Computed values

r²SCAN gives an iron-for-aluminum substitution in α-aluminum(III) oxide (net spin 2 μB at charge +1 and 3 μB at charge 0, in a metastable form at charge 0) (remark: a lower electronic state was found; such values missed their lab check) a relaxation energy (charge +1, from the geometry of charge 0) of 1.15 eV, a Huang Rhys factor (charge +1, from the geometry of charge 0) of 15, an effective phonon energy (charge +1, along the +1/0 configuration coordinate) of 66 meV, a relaxation energy (charge 0, from the geometry of charge +1) of 1.27 eV, a Huang Rhys factor (charge 0, from the geometry of charge +1) of 17 and an effective phonon energy (charge 0, along the +1/0 configuration coordinate) of 67 meV.